DFT results

1. Ta3N5 (Cmcm), interstitial Pt: HSE06 (remark: a lower state may be missing; a further charge may be stable; this method missed its lab check) lowest stable defect charge state 0.00 e
2. Al8SbAs7 (F-43m, #216), Re-for-Al substitution (ReAl), ordered alloy, 16e, local environment 3As+1Sb, average bond 2.49 Å: HSE06 lowest stable defect charge state 0.00 e
3. ordered inverse spinel Zn2SnO4 (P4122, #91), Ba-for-Zn substitution (BaZn), Wyckoff position 4c, coordinated by 4 O at an average distance of 1.99 Å: HSE06 lowest stable defect charge state 0.00 e
4. rhombohedral Bi2Te3, Sn-for-Te substitution (SnTe), occupying the 6c position, with site-to-neighbor distances to 3 Bi and 2 Te averaging 3.36 Å: HSE06 (remark: a lower state may be missing; a further charge may be stable; this method missed its lab check) lowest stable defect charge state -2 e
5. InAl3As4 (P-43m, #215), C interstitial defect (C_i), chemically ordered alloy: DD-RSH-CAM (remark: a charge may not be stable; a lower state may be missing; this method missed its lab check) lowest stable defect charge state -2 e
6. BiSbTe3 (P2/m, #10), Sn-for-Te substitution (SnTe), ordered alloy, 2n site, 1 Sb + 2 Bi nearest neighbours at a mean 3.04 Å: DD-RSH-CAM (remark: a further charge may be stable; this method missed its lab check) lowest stable defect charge state -2 e
7. Zn4SeS3 (P-43m, #215), As-for-Zn substitution (AsZn), chemically ordered alloy: DD-RSH-CAM (remark: a charge may not be stable) lowest stable defect charge state -2 e
8. GaAlSb2 (P-4m2, #115), H-for-Sb substitution (HSb), chemically ordered alloy: DD-RSH-CAM lowest stable defect charge state -2 e
9. Mg3CdTe4 (P-43m, #215), Nb-for-Mg substitution (NbMg), chemically ordered alloy: r²SCAN+rVV10 with HSE06 band edges (remark: a further charge may be stable) lowest stable defect charge state 0.00 e
10. MgAl2O4 spinel (Fd-3m), Y on Mg's site: DD-RSH-CAM (remark: a lower state may be missing; a further charge may be stable; this method missed its lab check) lowest stable defect charge state -1 e
11. Si2CN4 (Aea2, #41), Cu-for-C substitution (CuC): DD-RSH-CAM (remark: the carriers may be the host's own; a charge may not be stable; this method missed its lab check) lowest stable defect charge state -3 e
12. bixbyite Sc2O3, Sr-for-Sc substitution (SrSc), substitutional site 8a, coordination number 6 with O ligands, mean bond length at the site 2.12 Å: r²SCAN with HSE06 band edges (remark: a lower state may be missing; this method missed its lab check) lowest stable defect charge state -1 e
13. Al7BN8 (Cm, #8), Ni interstitial defect (Ni_i), chemically ordered alloy: r²SCAN with HSE06 band edges (remark: a lower state may be missing; a charge may not be stable; the carriers may be the host's own) lowest stable defect charge state -2 e
14. HfZrO4 (P-1, #2), Ag interstitial defect (Ag_i), chemically ordered alloy: HSE06 (remark: a further charge may be stable; a lower state may be missing; the carriers may be the host's own; a charge may not be stable; this method missed its lab check) lowest stable defect charge state -1 e
15. Ge4Se3S (P-1, #2), Sn-for-S substitution (SnS), chemically ordered alloy: HSE06 (remark: a further charge may be stable; a lower state may be missing) lowest stable defect charge state -2 e
16. α-Ga2O3 (R-3c, #167), Ca-for-Ga substitution (CaGa): HSE06 (remark: not checked against measurements) lowest stable defect charge state -1 e
17. GaAl7N8 (Cm, #8), C-for-N substitution (CN), ordered alloy, 2a site coordinated by 3 Al and 1 Ga at an average distance of 1.91 Å: HSE06 (remark: not checked against measurements) lowest stable defect charge state -1 e
18. paraguanajuatite (Bi2Se3), vanadium-for-Bi substitution: r²SCAN+rVV10 with HSE06 band edges (remark: this method missed its lab check) lowest stable defect charge state -1 e
19. paratellurite (tellurium(IV) oxide), substitutional Au on the Te site: r²SCAN with HSE06 band edges (remark: a further charge may be stable; the carriers may be the host's own; a charge may not be stable) lowest stable defect charge state -5 e
20. monoclinic As2Se3 (P21/c), Ir on As's site, on the 4e site with 3 Se neighbours at a mean 2.43 Å: r²SCAN+rVV10 with HSE06 band edges (remark: a lower state may be missing; a charge may not be stable; a further charge may be stable) lowest stable defect charge state -3 e